B3C3N2 (P-6m2), neutral N vacancy; r2SCAN with the RPA's correction; N vacancy formation energy with RPA correction 6.87 eV
Zr2TaN3 (I4/mmm, no. 139), neutral vacant N site; r2SCAN with the RPA's correction; N vacancy formation energy with RPA correction 1.41 eV
TiMoN2 (P6_3/mmc, no. 194), neutral vacant N site; r2SCAN with the RPA's correction; N vacancy formation energy with RPA correction 0.61 eV
Li2TiN2 (Pmma, no. 51), neutral vacant N site; r2SCAN with the RPA's correction; N vacancy formation energy with RPA correction 3.97 eV
CaHfN2 (R-3m, no. 166), neutral vacant N site; r2SCAN with the RPA's correction; N vacancy formation energy with RPA correction 3.68 eV